Compound, Space group, System, Method, Result, lab value
GaAl₄N₅, "Imm2, No. 44", "carbon incorporated on the nitrogen sublattice (next to 2 Al and 2 Ga), 10% C-doped", DFT-PBEsol, computed gap between filled and empty levels 0.000 eV, -
diamond cubic Si, Fd-3m, "(001) surface, 17.8 Å film, hydrogen-capped", HSEsol, computed band gap 1.48 eV, "bulk Si (diamond structure, Fd-3m): band gap 1.1 eV (0 K)"
C15 TiCo₂, -, "neutral cobalt-on-titanium antisite defect, supercell size: 24 atoms", DFT-PBEsol, density of states within about 0.4 eV of the Fermi level 1.368 states/eV per atom; spin polarisation near the Fermi level -30.57 %; net spin moment of the cell 11.92 μB; largest spin moment on one atom 1.380 μB, -
TiNbAl₆, "Cmmm, No. 65", -, DFT-PBEsol, density of states within about 0.4 eV of the Fermi level 0.327 states/eV per atom, -